At the LAK level, a Ti vacancy in a stack of amorphous Ta2O5 between TiN(001) electrodes with 5.2 more O per nm² (interface 1, electrode-side interfacial plane, coordination 5 N + 1 O, 8.6×10^13 cm^-2) (remark: one site in one model; only its sign was checked against measurements) shows a shift of the electron barrier (positive if the effective work function rises) of 0.00 eV.